At the DFT-r2SCAN level, CdBeS2 [Pna21] shows a formation energy E_f of the most favorable swap defect between two different elements of 0.84 eV.

According to r2SCAN+rVV10, Sb₂AsSe₂ [C2/m] (elements: metals) has a formation energy E_f of the most favorable swap defect between two different elements of 0.03 eV.

At the DFT-r2SCAN level, CoAl₄ [Cmmm] shows a formation energy E_f of the most favorable swap defect between two different elements of 2.07 eV.

According to DFT-r2SCAN, LaAuS2 [Pnnm] has a formation energy E_f of the most favorable swap defect between two different elements of 1.62 eV.

At the r2SCAN+rVV10 level, CuCd2GaTe4 [I-4] shows a formation energy E_f of the most favorable swap defect between two different elements of 0.21 eV.

According to r2SCAN+rVV10, LaAlS₃ [Pnma] (elements: metals) has a formation energy E_f of the most favorable swap defect between two different elements of 4.18 eV.

At the DFT-r2SCAN level, Mn₁₃Ge₂ [C2/m] (elements: metals) shows a formation energy E_f of the most favorable swap defect between two different elements of 0.23 eV.

At the DFT-HSE06 level, chalcopyrite cadmium silicon arsenide shows a formation energy E_f of the most favorable swap defect between two different elements of 1.83 eV.

At the DFT-r2SCAN level, RbCaSb [P4/nmm] shows a formation energy E_f of the most favorable swap defect between two different elements of 2.33 eV.

At the DFT-r2SCAN level, Cu₂In₂SeS₃ [C2] shows a formation energy E_f of the most favorable swap defect between two different elements of 0.92 eV.

At the DFT-r2SCAN level, Y₄MgPd [F4̄3m] shows a formation energy E_f of the most favorable swap defect between two different elements of 0.84 eV.

At the DFT-r2SCAN level, MgCd₄Te₅ [I4̄] (elements: metals) shows a formation energy E_f of the most favorable swap defect between two different elements of 0.00 eV.

At the r2SCAN+rVV10 level, In₂SnTe [I4̄2d] shows a formation energy E_f of the most favorable swap defect between two different elements of 0.52 eV.

According to DFT-r2SCAN, AuCdSb [F4̄3m] has a formation energy E_f of the most favorable swap defect between two different elements of 0.34 eV.

At the DFT-r2SCAN level, MgCoNi [Amm2] shows a formation energy E_f of the most favorable swap defect between two different elements of 0.12 eV.

According to DFT-r2SCAN, T2-MgAl₂C₂ has a formation energy E_f of the most favorable swap defect between two different elements of 2.34 eV.

At the r2SCAN+rVV10 level, Y₄AgSe₃ [Cmmm] (remark: another defect is cheaper) shows a formation energy E_f of the most favorable swap defect between two different elements of 5.40 eV.

According to DFT-r2SCAN, cubic aluminum antimonide has a formation energy E_f of the most favorable swap defect between two different elements of 2.63 eV.

At the DFT-r2SCAN level, Mn₃Ge₂ [R3̄m] shows a formation energy E_f of the most favorable swap defect between two different elements of 1.68 eV.

At the DFT-r2SCAN level, YCo2Ge2 [I4/mmm] shows a formation energy E_f of the most favorable swap defect between two different elements of 2.41 eV.

At the DFT-r2SCAN level, Pm₂Ni [C2/m] (remark: another defect is cheaper) shows a formation energy E_f of the most favorable swap defect between two different elements of 3.08 eV.

At the r2SCAN+rVV10 level, Cu₂HgIn₂S₅ [Cm] shows a formation energy E_f of the most favorable swap defect between two different elements of 0.06 eV.

At the DFT-HSE06 level, LiSiB [F4̄3m] shows a formation energy E_f of the most favorable swap defect between two different elements of 2.54 eV.

At the DFT-r2SCAN level, TaGe₂ (tantalum digermanide) [Pnma] shows a formation energy E_f of the most favorable swap defect between two different elements of 2.43 eV.

According to DFT-r2SCAN, Fe₂Ge₃ [R3̄c] has a formation energy E_f of the most favorable swap defect between two different elements of 1.74 eV.

According to DFT-r2SCAN, Ti₃PdAl₄ [P4/mmm] has a formation energy E_f of the most favorable swap defect between two different elements of 1.07 eV.

At the DFT-r2SCAN level, HfMn₆Sn₆ [P6/mmm] shows a formation energy E_f of the most favorable swap defect between two different elements of 1.29 eV.

According to DFT-r2SCAN, YNbRu₂ [P4/mmm] has a formation energy E_f of the most favorable swap defect between two different elements of 0.98 eV.

At the DFT-r2SCAN level, Cd₂ZnTe₃ [Cc] shows a formation energy E_f of the most favorable swap defect between two different elements of 0.05 eV.

At the DFT-r2SCAN level, Hf₃MnN [Cmcm] shows a formation energy E_f of the most favorable swap defect between two different elements of 2.23 eV.

At the DFT-r2SCAN level, Mn₃Zn₅ [Cmmm] shows a formation energy E_f of the most favorable swap defect between two different elements of 0.05 eV.

According to DFT-r2SCAN, ErCd₃ [Cmcm] has a formation energy E_f of the most favorable swap defect between two different elements of 1.65 eV.